Computed values

transition-state theory on HSE06-D3(BJ)//r2SCAN+rVV10 predicts that the reaction O-[C4H12NSi]* + Ru(acac)3 → O-Ru(acac)2* + [C4H12NSi]acac (Ru(acac)3 = tris(acetylacetonato)ruthenium) at a full inhibitor layer of bis(dimethylamino)dimethylsilane (bound by SiMe2(NMe2)2 + H* → SiC4H12N* + C2H7N; 0.7 per nm²) on methylated a-SiO2 (SiOCH model) with 2.8 Si-CH3 and 1.4 OH per nm² (in-plane cell area 1.45 nm², pressure of the gas 10 Pa) (remark: not checked against measurements; a higher saddle may lie on the way; crowded by its periodic images; one patch of a glass that a learned potential made; the slab may have a lower form; with estimated vibrations) has a log10 of net reaction events per site per second at 150 °C, disregarding competing reactions of -38.2, a log10 of net reaction events per site per second at 250 °C, disregarding competing reactions of -31.9 and a log10 of net reaction events per site per second at 350 °C, disregarding competing reactions of -27.5.